Calculations on a Ca$_\text{Al}$-Mg$_\text{Al}$ pair in α-Al$_{2}$O$_{3}$ in R-3c, rhombohedral (charge -1, spin 1/2, about C1 symmetry, nucleus: O with 4 Al at 1.86 to 1.98 Å, 4.93 Å from the atom with the most spin) with DD-PBE0 on HSE06 geometries yield a ¹⁷O isotropic hyperfine coupling constant of -3.44 MHz, a uniaxial hyperfine constant b of the oxygen-17 nucleus (A∥ = a + 2b) of -2.96 MHz, a nuclear quadrupole coupling constant of ¹⁷O of 2.35 MHz and a Voronoi spin population of the atom of 0.015 electrons.